We ran r²SCAN+rVV10 on monoclinic PtLa6P2S3 (C2/m, #12) and found that its unscreened plasma frequency is 2.28 eV, its rms Fermi velocity ⟨v_F²⟩^(1/2) is 3.06 ×10⁵ m/s, its electrical resistivity times electron MFP is 32.5 ×10⁻¹⁶ Ω m², its lowest plasma frequency ωp is 1.73 eV, its largest principal plasma frequency is 2.70 eV and its ρλ product along the best axis is 25.3 ×10⁻¹⁶ Ω m².
We ran r²SCAN+rVV10 on tetragonal TaTe4 (P4/mcc, #124) and found that its unscreened plasma frequency is 2.43 eV, its rms Fermi velocity ⟨v_F²⟩^(1/2) is 4.83 ×10⁵ m/s, its electrical resistivity times electron MFP is 41.7 ×10⁻¹⁶ Ω m², its lowest plasma frequency ωp is 2.01 eV, its largest principal plasma frequency is 3.09 eV and its ρλ product along the best axis is 22.9 ×10⁻¹⁶ Ω m².
When orthorhombic Ni2La7Te2 (Imm2, #44) is calculated with r²SCAN, the unscreened plasma frequency is 1.83 eV, the rms Fermi velocity ⟨v_F²⟩^(1/2) is 2.17 ×10⁵ m/s, the electrical resistivity times electron MFP is 34.4 ×10⁻¹⁶ Ω m², the lowest plasma frequency ωp is 1.29 eV, the largest principal plasma frequency is 2.49 eV and the ρλ product along the best axis is 20.2 ×10⁻¹⁶ Ω m².
We ran r²SCAN on hexagonal InPdDy (P-62m, #189) and found that its unscreened plasma frequency is 3.77 eV, its rms Fermi velocity ⟨v_F²⟩^(1/2) is 3.68 ×10⁵ m/s, its electrical resistivity times electron MFP is 16.0 ×10⁻¹⁶ Ω m², its lowest plasma frequency ωp is 2.92 eV, its largest principal plasma frequency is 5.05 eV and its ρλ product along the best axis is 9.63 ×10⁻¹⁶ Ω m².
When monoclinic Sn3Nb4Sc2C3 (C2/c, #15) is calculated with r²SCAN, the unscreened plasma frequency is 3.30 eV, the rms Fermi velocity ⟨v_F²⟩^(1/2) is 3.91 ×10⁵ m/s, the electrical resistivity times electron MFP is 19.7 ×10⁻¹⁶ Ω m², the lowest plasma frequency ωp is 2.05 eV, the largest principal plasma frequency is 3.78 eV and the ρλ product along the best axis is 15.7 ×10⁻¹⁶ Ω m².
We ran r²SCAN on orthorhombic Al5Cu6 (Cmmm, #65) and found that its unscreened plasma frequency is 6.25 eV, its rms Fermi velocity ⟨v_F²⟩^(1/2) is 10.3 ×10⁵ m/s, its electrical resistivity times electron MFP is 13.5 ×10⁻¹⁶ Ω m², its lowest plasma frequency ωp is 5.89 eV, its largest principal plasma frequency is 6.88 eV and its ρλ product along the best axis is 10.9 ×10⁻¹⁶ Ω m².
We ran r²SCAN on hexagonal Rh6La2As3 (P-62m, #189) and found that its unscreened plasma frequency is 1.39 eV, its rms Fermi velocity ⟨v_F²⟩^(1/2) is 1.36 ×10⁵ m/s, its electrical resistivity times electron MFP is 46.1 ×10⁻¹⁶ Ω m², its lowest plasma frequency ωp is 0.96 eV, its largest principal plasma frequency is 2.00 eV and its ρλ product along the best axis is 25.1 ×10⁻¹⁶ Ω m².
We ran r²SCAN on orthorhombic Sn5La3 (Cmcm, #63) and found that its unscreened plasma frequency is 2.45 eV, its rms Fermi velocity ⟨v_F²⟩^(1/2) is 3.09 ×10⁵ m/s, its electrical resistivity times electron MFP is 27.6 ×10⁻¹⁶ Ω m², its lowest plasma frequency ωp is 2.16 eV, its largest principal plasma frequency is 2.85 eV and its ρλ product along the best axis is 21.3 ×10⁻¹⁶ Ω m².
We ran r²SCAN on orthorhombic CuY3 (Pnma, #62) and found that its unscreened plasma frequency is 1.43 eV, its rms Fermi velocity ⟨v_F²⟩^(1/2) is 1.39 ×10⁵ m/s, its electrical resistivity times electron MFP is 36.1 ×10⁻¹⁶ Ω m², its lowest plasma frequency ωp is 1.22 eV, its largest principal plasma frequency is 1.56 eV and its ρλ product along the best axis is 31.5 ×10⁻¹⁶ Ω m².
We ran r²SCAN on tetragonal NiSrSi3 (I4mm, #107) and found that its unscreened plasma frequency is 4.77 eV, its rms Fermi velocity ⟨v_F²⟩^(1/2) is 6.95 ×10⁵ m/s, its electrical resistivity times electron MFP is 15.7 ×10⁻¹⁶ Ω m², its lowest plasma frequency ωp is 3.70 eV, its largest principal plasma frequency is 5.22 eV and its ρλ product along the best axis is 13.8 ×10⁻¹⁶ Ω m².
When orthorhombic PdMnAs2 (Pmn21, #31) is calculated with r²SCAN, the unscreened plasma frequency is 4.80 eV, the rms Fermi velocity ⟨v_F²⟩^(1/2) is 5.86 ×10⁵ m/s, the electrical resistivity times electron MFP is 13.7 ×10⁻¹⁶ Ω m², the lowest plasma frequency ωp is 4.73 eV, the largest principal plasma frequency is 4.86 eV and the ρλ product along the best axis is 13.3 ×10⁻¹⁶ Ω m².
When monoclinic Hf3ScY2N6 (C2/m, #12) is calculated with r²SCAN, the unscreened plasma frequency is 5.88 eV, the rms Fermi velocity ⟨v_F²⟩^(1/2) is 8.71 ×10⁵ m/s, the electrical resistivity times electron MFP is 13.0 ×10⁻¹⁶ Ω m², the lowest plasma frequency ωp is 5.57 eV, the largest principal plasma frequency is 6.22 eV and the ρλ product along the best axis is 11.7 ×10⁻¹⁶ Ω m².
We ran r²SCAN on rhombohedral Ag5Mg (R32, #155) and found that its unscreened plasma frequency is 7.94 eV, its rms Fermi velocity ⟨v_F²⟩^(1/2) is 12.4 ×10⁵ m/s, its electrical resistivity times electron MFP is 10.2 ×10⁻¹⁶ Ω m², its lowest plasma frequency ωp is 7.73 eV, its largest principal plasma frequency is 8.34 eV and its ρλ product along the best axis is 9.59 ×10⁻¹⁶ Ω m².
When ScRhIrSn (I-4m2) is calculated with r²SCAN, the unscreened plasma frequency is 5.06 eV, the rms Fermi velocity ⟨v_F²⟩^(1/2) is 8.35 ×10⁵ m/s, the electrical resistivity times electron MFP is 16.1 ×10⁻¹⁶ Ω m², the lowest plasma frequency ωp is 2.38 eV, the largest principal plasma frequency is 8.09 eV and the ρλ product along the best axis is 6.39 ×10⁻¹⁶ Ω m².
We ran r²SCAN on rhombohedral Ir8YSr3 (R3m, #160) and found that its unscreened plasma frequency is 3.07 eV, its rms Fermi velocity ⟨v_F²⟩^(1/2) is 3.18 ×10⁵ m/s, its electrical resistivity times electron MFP is 19.2 ×10⁻¹⁶ Ω m², its lowest plasma frequency ωp is 2.73 eV, its largest principal plasma frequency is 3.22 eV and its ρλ product along the best axis is 17.9 ×10⁻¹⁶ Ω m².
When monoclinic CoSc2P (P21/m, #11) is calculated with r²SCAN, the unscreened plasma frequency is 2.18 eV, the rms Fermi velocity ⟨v_F²⟩^(1/2) is 2.99 ×10⁵ m/s, the electrical resistivity times electron MFP is 32.8 ×10⁻¹⁶ Ω m², the lowest plasma frequency ωp is 1.24 eV, the largest principal plasma frequency is 2.92 eV and the ρλ product along the best axis is 20.3 ×10⁻¹⁶ Ω m².
We ran r²SCAN+rVV10 on monoclinic Ti2PuNa3Te6 (C2/m, #12) and found that its unscreened plasma frequency is 0.18 eV, its rms Fermi velocity ⟨v_F²⟩^(1/2) is 1.24 ×10⁵ m/s, its lowest plasma frequency ωp is 0.09 eV, its largest principal plasma frequency is 0.26 eV and its charge-current spin polarization Pj is 100 %.
We ran r²SCAN on Y3CSb (Cmmm) and found that its unscreened plasma frequency is 2.81 eV, its rms Fermi velocity ⟨v_F²⟩^(1/2) is 3.93 ×10⁵ m/s, its electrical resistivity times electron MFP is 25.5 ×10⁻¹⁶ Ω m², its lowest plasma frequency ωp is 2.44 eV, its largest principal plasma frequency is 3.07 eV and its ρλ product along the best axis is 21.9 ×10⁻¹⁶ Ω m².
When orthorhombic MoYC2 (Pnma, #62) is calculated with r²SCAN, the unscreened plasma frequency is 3.23 eV, the rms Fermi velocity ⟨v_F²⟩^(1/2) is 4.02 ×10⁵ m/s, the electrical resistivity times electron MFP is 20.8 ×10⁻¹⁶ Ω m², the lowest plasma frequency ωp is 2.66 eV, the largest principal plasma frequency is 3.78 eV and the ρλ product along the best axis is 16.6 ×10⁻¹⁶ Ω m².
When cubic VMg6H16 (Fm-3m, #225) is calculated with r²SCAN, the unscreened plasma frequency is 1.34 eV, the rms Fermi velocity ⟨v_F²⟩^(1/2) is 3.55 ×10⁵ m/s and the electrical resistivity times electron MFP is 102 ×10⁻¹⁶ Ω m².
When hexagonal Pu3Br3F5 (P-62m, #189) is calculated with r²SCAN+U, the unscreened plasma frequency is 0.69 eV, the rms Fermi velocity ⟨v_F²⟩^(1/2) is 0.68 ×10⁵ m/s, the electrical resistivity times electron MFP is 75.6 ×10⁻¹⁶ Ω m², the lowest plasma frequency ωp is 0.16 eV, the largest principal plasma frequency is 1.18 eV and the ρλ product along the best axis is 26.7 ×10⁻¹⁶ Ω m².
When orthorhombic PdMgSc (Cmcm, #63) is calculated with r²SCAN, the unscreened plasma frequency is 4.50 eV, the rms Fermi velocity ⟨v_F²⟩^(1/2) is 4.68 ×10⁵ m/s, the electrical resistivity times electron MFP is 12.7 ×10⁻¹⁶ Ω m², the lowest plasma frequency ωp is 4.05 eV, the largest principal plasma frequency is 5.20 eV and the ρλ product along the best axis is 10.7 ×10⁻¹⁶ Ω m².
We ran r²SCAN on orthorhombic PbTlCa4N2 (Amm2, #38) and found that its unscreened plasma frequency is 3.52 eV, its rms Fermi velocity ⟨v_F²⟩^(1/2) is 7.07 ×10⁵ m/s, its electrical resistivity times electron MFP is 31.6 ×10⁻¹⁶ Ω m², its lowest plasma frequency ωp is 0.34 eV, its largest principal plasma frequency is 5.56 eV and its ρλ product along the best axis is 14.2 ×10⁻¹⁶ Ω m².
We ran r²SCAN on tetragonal ZnCo4V3 (P4/mmm, #123) and found that its unscreened plasma frequency is 2.06 eV, its rms Fermi velocity ⟨v_F²⟩^(1/2) is 1.69 ×10⁵ m/s, its electrical resistivity times electron MFP is 22.3 ×10⁻¹⁶ Ω m², its lowest plasma frequency ωp is 2.05 eV, its largest principal plasma frequency is 2.08 eV and its ρλ product along the best axis is 19.7 ×10⁻¹⁶ Ω m².